Compound & Symmetry & System & Functional & Result \\
\hline
SnO2 & I4/m & on the lattice of PbO2 & HSE & nearest-neighbor distance averaged over all atoms 2.106 Å; mean distance between the tin site and the 6 closest atoms 2.142 Å \\
CoNiZr$_2$ & P2$_1$/m & (001) in-plane biaxial strain of +1%, no out-of-plane cell relaxation & r²SCAN & nearest-neighbor distance averaged over all atoms 2.644 Å; shortest bond length from Co to its first coordination sphere 2.634 Å; longest Co bond length in the first coordination shell 2.813 Å \\
CdSc$_2$Se$_4$ & P$\bar{4}$2m & keeping the CdGa$_2$Se$_4$ lattice & r²SCAN & nearest-neighbor distance averaged over all atoms 2.537 Å; mean distance between the scandium site and the 4 closest atoms 2.528 Å \\
ordered In$_{0.25}$Al$_{0.75}$P$_{0.75}$As$_{0.25}$ & P3m1 & keeping the GaAl$_3$P$_3$As lattice & r²SCAN & nearest-neighbor distance averaged over all atoms 2.361 Å; mean distance between the indium site and the 4 closest atoms 2.465 Å \\
Mg$_3$Nb$_2$O$_8$ & C2/m & -4.5% strain along [001], no Poisson relaxation & HSE & nearest-neighbor distance averaged over all atoms 1.881 Å; shortest bond length from Nb to its first coordination sphere 1.820 Å; longest Nb bond length in the first coordination shell 1.896 Å \\
CGa$_2$Ti$_6$ & P4/mmm & +2% strain along [001], no Poisson relaxation & r²SCAN & nearest-neighbor distance averaged over all atoms 2.433 Å; shortest bond length from C to its first coordination sphere 2.064 Å; longest C bond length in the first coordination shell 2.134 Å \\
Au$_4$CaSb & F$\bar{4}$3m & keeping the SrAu$_4$Sb lattice & GGA-PBEsol & nearest-neighbor distance averaged over all atoms 2.969 Å; mean distance between the calcium site and the 16 closest atoms 3.333 Å \\
Ag$_2$Ru$_4$TaW & C2/m & keeping the TaWRu$_4$Ir$_2$ lattice & r²SCAN & nearest-neighbor distance averaged over all atoms 2.726 Å; mean distance between the silver site and the 12 closest atoms 2.730 Å \\